Computed values

- Nb2KrF12 (space group P-1): r2SCAN+rVV10 volume 15.2 Å³ per atom
- Ti6C5Sb (space group P-3m1): DFT (r2SCAN) volume 11.7 Å³ per atom
- Be2BPN4 (space group P21/c): DFT (r2SCAN) volume 7.5 Å³ per atom
- silicon dicarbodiimide (Si(CN2)2) (space group P-4n2): DFT (r2SCAN) volume 18.6 Å³ per atom